Simulation summary

[r2SCAN] Ti (titanium) (No. 194), N interstitial migration, highest-energy TS for 3D migration, N neighbors: 6 Ti: shortest N-Ti distance = 1.96 Å, distance of N from the nearest ideal Ti site = 1.52 Å, length of N's hop = 1.46 Å